Q: What does DFT-r2SCAN give for P_Cu at the Al-terminated θ-CuAl₂(001)/Ta-terminated WC-type TaN(0001) coincidence interface (one solute atom per 1.08 nm², matched at 3:15 surface cells, rotated by 15°, TaN strained by 0.1% and -3.7%) (remark: not checked against measurements; an idealized interface, with no sites tried inside the TaN; the fracture surfaces are metastable; a lower, rearranged form isn't counted; may depend strongly on the coverage; the host has moments that may be an artifact; the conductor would break within itself first)?
A: The free-surface segregation energy (substitutional, bulk CuAl₂ reference, solute on the CuAl₂ fracture face, negative = binding) is -1.79 eV.